{"formula": "CsGaBr4", "sg": "Pnma", "case": "(001) surface", "xc": "DFT-r2SCAN", "ionization potential [eV]": 7.2}